Computed values

With r²SCAN on HSE06 geometries, we obtain for a Ni dopant on an Al site in wurtzite aluminium nitride (charge 0, spin 3/2, about C3v symmetry, nucleus: Al with 4 N at 1.88 to 1.90 Å, 3.11 Å from the atom with the most spin, mean of 6 alike) (remark: the isotropic part lacks core polarization) an a_iso(²⁷Al) of 0.61 MHz and a ²⁷Al anisotropic hyperfine constant b (A∥ = a + 2b) of 0.59 MHz.

With PBEsol on HSE06 geometries, we obtain for Hf on Al's site next to a vacancy of Al in α-Al2O3 (R-3c) (charge +2, spin 2, about C1 symmetry, nucleus: Al with 6 O at 1.82 to 1.95 Å, 1.95 Å from the atom with the most spin, mean of 2 alike) (remark: the ground state is unsure; the isotropic part lacks core polarization) an a_iso(²⁷Al) of -7.52 MHz and a ²⁷Al anisotropic hyperfine constant b (A∥ = a + 2b) of -0.30 MHz.